DFT results

SrNi₂Al₉ (202̄1) surface (space group P6/mmm, no. 191), top layer NiAl, then 2 Al by r2SCAN => tensile surface stress averaged over directions 2.0 N/m
hexagonal La(OH)₃ (101̄0) surface (space group P6₃/m, no. 176), top layer O, then 2 H by r2SCAN => tensile surface stress averaged over directions 0.3 N/m
NiAs-type PtPb (101̄1) surface, top layer a half layer of Pt, then Pb by r2SCAN => tensile surface stress averaged over directions 0.2 N/m
quadruple perovskite AgCu₃V₄O₁₂ (100) surface, top layer a half layer of V, then 4 O by r2SCAN => tensile surface stress averaged over directions -1.9 N/m